{"compound": "Ge(100)-(2×1), with one H on each dimer atom, after replacing 1.6 H per nm² by Cl", "system": "1.28 nm² cell", "method": "r2SCAN+rVV10", "remark": "this method missed its lab check on level shifts", "E_VBM − E_vac for the upper half of the slab [eV]": -5.49, "E_CBM − E_vac for the slab's top half [eV]": -4.11}
{"compound": "rearranged OH-terminated amorphous Al₂O₃ after adsorption of 3.6 HF/nm²", "system": "in-plane supercell area: 1.11 nm2", "method": "HSE06//r2SCAN+rVV10", "remark": "a rebuilt layer, which a real surface needn't reach; one patch of a glass that a learned potential made", "E_VBM − E_vac for the upper half of the slab [eV]": -8.02, "E_CBM − E_vac for the slab's top half [eV]": -2.15}
{"compound": "fluorinated rutile GeO₂(110) slab (initially 5.6 terminal F nm⁻² and 5.6 μ-F nm⁻²) with 1.9 O nm⁻² exchanged for 2 F each", "system": "in-plane supercell area: 1.07 nm2", "method": "HSE06//r2SCAN+rVV10", "remark": "a rebuilt layer, which a real surface needn't reach; sensitive to the slab's thickness", "E_VBM − E_vac for the upper half of the slab [eV]": -10.83, "E_CBM − E_vac for the slab's top half [eV]": -6.70}
{"compound": "H-passivated 4H-SiC(0001), one H per surface Si, after H→Cl exchange of 3.1 atoms per nm²", "system": "in-plane supercell area: 0.98 nm2", "method": "r2SCAN+rVV10", "remark": "on the hexagonally stacked one of this polytype's two terraces; this method missed its lab check on level shifts", "E_VBM − E_vac for the upper half of the slab [eV]": -6.80, "E_CBM − E_vac for the slab's top half [eV]": -3.72}
{"compound": "hexagonal La₂O₃(0001) dosed from the pristine state to 0.8 adsorbed HCl per nm²", "system": "in-plane supercell area: 1.20 nm2", "method": "HSE06//r2SCAN+rVV10", "E_VBM − E_vac for the upper half of the slab [eV]": -6.70, "E_CBM − E_vac for the slab's top half [eV]": -1.48}
{"compound": "rutile SnO₂ with 4.7 substitutions per nm² (2 F for one O) on its originally clean (110) facet", "system": "in-plane supercell area: 1.29 nm2", "method": "r2SCAN+rVV10", "remark": "sensitive to the slab's thickness", "E_VBM − E_vac for the upper half of the slab [eV]": -9.83, "E_CBM − E_vac for the slab's top half [eV]": -7.22}